Computed values

Ruddlesden–Popper Sr$_3$Ti$_2$O$_7$ (I4/mmm)
functional: r²SCAN+D3(BJ)
remark: without LO-TO splitting
top optical phonon: 699 cm-1

Fr$_2$NbSeCl$_5$ (I4mm), uniaxial strain ε = -3% along [001]
functional: r²SCAN+SOC
volume: 33 Å³/atom

Ga2Al3As4Sb (R3m)
functional: r²SCAN
lattice constant a: 4.082 Å
lattice constant c: 50.09 Å
density: 4.424 g/cm³
mean distance to the nearest neighbour: 2.474 Å

In$_2$AlGaN$_3$As (Cm)
functional: PBEsol
volume: 16 Å³/atom

rhombohedral Sb (R$\bar{3}$m), [1$\bar{1}$00]–[0001] shear strain: +3.38%
functional: LDA (VWN)
density of states within about 0.2 eV of the Fermi level: 0.075 states/eV per atom

La4CdNiO4 (Cmmm)
functional: vdW-DF2
volume: 23 Å³/atom

MgZn$_3$S$_3$Te (P3m1)
functional: PET-MAD-S 1.6 (machine-learned potential)
remark: without LO-TO splitting
top optical phonon: 367 cm-1

Zr$_2$RhZn (Fm$\bar{3}$m)
functional: BLYP
density of states within about 0.2 eV of the Fermi level: 1.014 states/eV per atom
mean Fermi velocity: 3.277 10⁵ m/s